With HSE06, we obtain for Cs2Bi2O5 (P1) a computed band gap of 2.57 eV.